Computed values

Task: estimate the RPBE//r²SCAN+rVV10 result for the reaction O(surface) + Br2(g) → 2 Br(surface) + 1/2 O2(g) on Br-substituted TiO₂-terminated tetragonal SrTiO₃(001), initially bare, with 5.0 O per nm² each swapped for 2 Br (simulation cell with a 1.21 nm² cross-section parallel to the surface) (remark: not checked against measurements; a rebuilt layer, which a real surface needn't reach).
Answer: mean reaction energy (from zero up to this coverage) 0.57 eV

Task: estimate the PBEsol on r²SCAN+rVV10 geometries result for a short-circuited W(110)/ZrO₂(001)/W(110) capacitor with a polar Pca2_1 film (8 cation planes thick, bcc W strained to fit the film, abrupt single-domain model, polarization counted from cubic fluorite, with 1/2 H added for each outermost cation at its top interface, at the top electrode) (remark: the same calculation in r2SCAN+rVV10 missed its lab check; includes any change in the interface's bonding).
Answer: change in the electron barrier on polarization switching (pointing away from the electrode minus toward it) -0.17 eV

Task: estimate the DD-PBE0 on HSE06 geometries result for Hf-site Ag (AgHf) in ordered Hf₀.₅Zr₀.₅O₂ (Pc) (polar orthorhombic phase, Hf and Zr in alternate (001) planes, charge +1, spin 1, about C1 symmetry, nucleus: Ag with 5 O at 1.98 to 2.52 Å, part of the defect, 2.52 Å from the atom with the most spin) (remark: transition-metal guests' couplings missed their lab check; a lower, rearranged state exists; the orbital term is left out, and may be large).
Answer: axial ¹⁰⁷Ag hyperfine coupling b (A∥ = a + 2b) -2.92 MHz

Q: What does transition-state theory on ωB97M-V//r²SCAN+rVV10 give for the reaction O-SnMe3* + H2O → O-SnMe2(OH)* + CH4 (co-reactant's ligand exchange; following O-H* + SnMe4 → O-SnMe3* + CH4; the grafted Sn is bonded to one O of the surface) on hydroxylated rutile SnO2(110), with 4.7 terminal OH and 4.7 bridging OH per nm² (1.29 nm² cell) (remark: r2SCAN+rVV10 missed its lab check on barriers; other bonds change too; sensitive to the slab's thickness)?
A: The log10 of the rate of crossing the barrier in s⁻¹ (from the gas at 1 Torr, per free site, 100 °C) is -12.2, the log10 of the rate of crossing the barrier in s⁻¹ (from the gas at 1 Torr, per free site, 200 °C) is -9.3, the log10 of the rate of crossing the barrier in s⁻¹ (from the gas at 1 Torr, per free site, 300 °C) is -7.5, the log10 of the rate of crossing the barrier in s⁻¹ (from the gas at 1 Torr, per free site, 400 °C) is -6.2, the log10 of the rate constant of crossing the barrier in s⁻¹ (from the adsorbed state, 100 °C) is -9.5 and the log10 of the rate constant of crossing the barrier in s⁻¹ (from the adsorbed state, 200 °C) is -5.0.

Task: estimate the r²SCAN+rVV10 result for the band of the antisymmetric Si-C stretch of CH3 bonded to Si (mixed with the rock of CH3 bonded to Si; 2 modes per cell) at the reacting site after the step O-H* + SiMe3(NMe2) → O-SiMe3* + HNMe2 on dried amorphous SiO₂ slab with a free OH coverage of 1.4 per nm² and strained Si exposed at the surface (cell covering 1.5 square nanometres) (remark: such values missed their lab check in r2SCAN+rVV10; one small patch, and a learned potential made the glass; the product may have lower forms).
Answer: harmonic wavenumber (intensity-weighted mean) 697 cm-1 and harmonic wavenumber with D in place of H 562 cm-1

Q: What does LAK on r²SCAN geometries give for Be-doped AlAs (F-43m, 6.25% of Al sites substituted, 1.4×10²¹ cm⁻³) (periodically doped with neutral impurities, r2SCAN cell parameters from before doping, excluding SOC) (remark: not checked against measurements)?
A: The band velocity relative to the undoped band's (corrected for the array's band folding, at the Fermi surface) is 1.01, the spectral weight kept by the unfolded band (at the Fermi surface) is 93 %, the share of the band on Be (at the Fermi surface) is 2.5 % and the share of the band on the replaced atom before doping (at the Fermi surface) is 1.2 %.

Task: estimate the harmonic transition-state theory on rev-vdW-DF2 result for the reaction cyclo[C(CH₃)(SiI)CHCHCHCH]* → cyclo[C(CH₃)(Si)CHCHCHCH]* + I* on Si-terminated HfSi(210) (axes b < c < a) (remark: this method missed its lab check on barriers; no saddle, as the path falls straight to the products).
Answer: log10 of the forward rate constant in s⁻¹ (200 °C) 9.6, log10 of the forward rate constant in s⁻¹ (300 °C) 10.1, log10 of the forward rate constant in s⁻¹ (400 °C) 10.4 and log10 of the backward rate constant in s⁻¹ (300 °C, per site at unit coverages) 11.4

Task: estimate the HISS result for O-site Se (SeO) in monoclinic zirconium(IV) oxide (P2₁/c) (at the O site with 3 Zr neighbors (average distance 2.09 Å), spin moment 1 μB in the +3 charge state and 0 μB in the +2 charge state) (remark: it has rearranged away from the named sites; one charge is never the lowest (negative U); such values missed their lab check).
Answer: relaxation energy (charge +3, from the geometry of charge +2) 1.05 eV, Huang Rhys factor (charge +3, from the geometry of charge +2) 26, effective phonon energy (charge +3, along the +3/+2 configuration coordinate) 33 meV, relaxation energy (charge +2, from the geometry of charge +3) 1.14 eV, Huang Rhys factor (charge +2, from the geometry of charge +3) 29 and effective phonon energy (charge +2, along the +3/+2 configuration coordinate) 33 meV

Q: What does ωB97M-V//r²SCAN+rVV10 give for MeOH adsorbed on Ge(100)-(2×1), with one SH and one H on each dimer, and every SH on the same side of the row (0.78 intact molecules per nm²) (remark: not checked against measurements)?
A: The adsorption energy (negative if bound) is -0.51 eV.

Q: What does LAK on r²SCAN geometries give for F-43m GaP containing 3.9×10²⁰ cm⁻³ of Ge_P defects (1.56% of P sites) (periodically doped with neutral impurities, r2SCAN cell parameters from before doping, excluding SOC) (remark: not checked against measurements; its carriers are neither clearly free nor bound)?
A: The band velocity relative to the undoped band's (corrected for the array's band folding, valence band, at the level that one hole per dopant would reach) is 0.84, the spectral weight kept by the unfolded band (valence band, at the level that one hole per dopant would reach) is 62 %, the share of the band on Ge (valence band, at the level that one hole per dopant would reach) is 12 % and the share of the band on the replaced atom before doping (valence band, at the level that one hole per dopant would reach) is 1.1 %.

Q: What does r²SCAN+rVV10 give for free-standing α-Ga₂O₃ in the corundum structure (R3̄c, (101̄0) slab, thickness = 10 cation layers) (indices for (a, b, c) = (5.0, 5.0, 13.4) Å, 7 H₂O(ads) per 67 Å² on each side) (remark: not checked against measurements; some molecules are loosely bound and turn easily; sensitive to the arrangement of H)?
A: The mean bond length in cation layer 7 (counted from the face with the higher vacuum level) is 1.983 Å, the mean bond length in cation layer 8 (counted from the face with the higher vacuum level) is 1.983 Å, the mean bond length in cation layer 9 (counted from the face with the higher vacuum level) is 1.978 Å and the mean bond length in cation layer 10 (counted from the face with the higher vacuum level) is 1.975 Å.

Task: estimate the PBE0-D3(BJ)//ωB97X-D3(BJ) result for the gas-phase dissociation Mg(OH)(acac) → Mg(OH) + acac (acac: acetylacetonato) (remark: not checked against measurements).
Answer: bond dissociation energy at 0 K 5.01 eV

Q: What does PBEsol on HSE06 geometries give for Ag on Zn's site next to a vacancy of Zn in wurtzite ZnO (P63mc) (charge +1, spin 1, about C1 symmetry, nucleus: O with 3 Zn at 1.96 to 2.00 Å and 1 Ag at 2.25 Å, 6.22 Å from the atom with the most spin) (remark: the ground state is unsure)?
A: The isotropic ¹⁷O hyperfine coupling a is 0.64 MHz, the axial ¹⁷O hyperfine coupling b (A∥ = a + 2b) is 0.85 MHz, the quadrupole coupling eQVzz/h of ¹⁷O is -3.08 MHz and the net spin on the atom (in its Voronoi cell) is 0.003 electrons.

Q: What does r²SCAN+rVV10 give for the band of the Si-N stretch of NH2 bonded to Si (one mode per cell) at the reacting site after the step N-Hf(NH2)(NMe2)2* + NH3 → N-Hf(NH2)2(NMe2)* + HNMe2 (earlier: Hf(NMe2)4 binds at N-H and loses NMe2 as HNMe2, then NH3 replaces the grafted group's NMe2 with NH2, releasing HNMe2) on (0001) face of beta-Si₃N₄ carrying 6.0 NH₂ sites and 6.0 NH sites per nm² (cell covering 1.5 square nanometres) (remark: not checked against measurements; the product may have lower forms)?
A: The infrared intensity (per cell, field normal to the surface) is 16 km/mol.

Q: What does r²SCAN+rVV10 give for a single Co adatom on Al(111) with Sn in a quarter of its top layer (remark: this method missed its lab check on metal adatoms; functionals disagree on its spin; the added element's arrangement is assumed; one such structure, met by chance)?
A: The adsorption energy from the free atom, once it has entered or rearranged the surface is -5.592 eV.

Task: estimate the HSE06-D3(BJ)//r²SCAN+rVV10 result for the reaction Si2H6(g) → SiH3* + SiH3* (dissociative adsorption; SiH3 goes to the Al adatom and SiH3 to the Al rest atom) at an adatom and the nearest rest atom (bare Al and bare Al) on clean (0001) surface of AlN with aluminum adatoms in a 2×2 pattern (calculated in a cell of 1.00 square nanometers) (remark: not checked against measurements).
Answer: adsorption energy before reaction (negative if bound) -1.21 eV